Computed values

Formula & Symmetry & Case & Theory & Remark & Result \\
\hline
Nb7Rh & R-3m & neutral Va_Nb defect (site 2 of 3), 32 atoms per supercell & r²SCAN & - & DOS within ~0.4 eV of E_F 0.880 states/eV per atom \\
ScTiPd6 & P4/mmm & - & r²SCAN & doubtful & DOS within ~0.4 eV of E_F 0.525 states/eV per atom \\
CrAu5 & Cmmm & Co_Cr defect, site fraction 1/4 & r2SCAN+rVV10 & - & DOS within ~0.4 eV of E_F 0.349 states/eV per atom; spin polarisation near the Fermi level 3.24 %; cell spin magnetic moment 2.285 Bohr magnetons; maximum local spin moment 3.913 Bohr magnetons \\
MgNbZn2 & P4/mmm & neutral Va_Zn defect, 32 atoms per supercell & vdW-DF-cx & - & DOS within ~0.4 eV of E_F 0.369 states/eV per atom \\
Ag2CuSnSe4 & I-42m & - & mBEEF & - & DOS within ~0.4 eV of E_F 0.511 states/eV per atom \\
LaNi3Cu2 & P6/mmm & - & HSE & - & DOS within ~0.4 eV of E_F 0.355 states/eV per atom \\
LaPd4Ag2 & I4/mmm & - & AM05 & - & DOS within ~0.4 eV of E_F 0.413 states/eV per atom \\
Al5BN3As3 & P3m1 & P_N defect (site 1 of 3), site fraction 1/12 & GGA-PBEsol & - & DOS within ~0.4 eV of E_F 0.130 states/eV per atom \\
CrNi3 & P6_3/mmc & neutral Va_Ni defect, 24 atoms per supercell & GGA-PBEsol & - & DOS within ~0.4 eV of E_F 1.272 states/eV per atom; cell spin magnetic moment 0.022 Bohr magnetons; maximum local spin moment 1.827 Bohr magnetons \\
β-Ti3Au & - & Mo_Au defect, site fraction 1/8 & GGA-PBEsol & - & DOS within ~0.4 eV of E_F 1.194 states/eV per atom \\
ZrIn6 & Fm-3m & Mg_In defect, site fraction 1/24 & r2SCAN+SOC & - & DOS within ~0.4 eV of E_F 0.492 states/eV per atom \\
Mg3Rh2PdIn3 & P-62m & neutral Pd_In defect, 27 atoms per supercell & HISS & - & DOS within ~0.4 eV of E_F 0.340 states/eV per atom \\
C11b Cr2Al & I4/mmm & Au substituting for Cr, 1 in 18 & vdW-DF3-opt2 & - & DOS within ~0.4 eV of E_F 0.728 states/eV per atom \\
CaNi3Si2 & P6/mmm & - & LDA & - & DOS within ~0.4 eV of E_F 0.565 states/eV per atom \\
Hf4C3O & Cmmm & - & GGA-PBEsol & - & DOS within ~0.4 eV of E_F 0.227 states/eV per atom \\
Fe4CoNi3B4 & Amm2 & neutral Ni-on-Fe antisite (next to 4 B, 1 Co, 3 Fe and 7 Ni), 36-atom cell & GGA-PBEsol & - & DOS within ~0.4 eV of E_F 0.893 states/eV per atom; spin polarisation near the Fermi level -23.92 %; cell spin magnetic moment 21.61 Bohr magnetons; maximum local spin moment 1.774 Bohr magnetons \\